Task: estimate the LAK on r²SCAN geometries result for a Ga atom (neighbours O at 1.85, 1.86, 1.91 and 1.92 Å; nearest metal Ga at 3.18 Å; 2.85 Å from the defect) at an O vacancy (charge +2; the missing O was bonded to 2 Ga and 1 Zn; nearest metals Ga at 2.0 Å, Zn at 2.4 Å, Ga at 2.9 Å, Ga at 3.0 Å and Ga at 3.1 Å) in amorphous Ga-Zn mixed oxide with a molar Ga-to-Zn ratio of 5:1 (remark: such values missed their lab check; a learned potential made the glass; includes a lasting rearrangement of the glass).
Answer: quadrupole coupling C_Q of ⁷¹Ga 27.8 MHz and field-gradient asymmetry η 0.16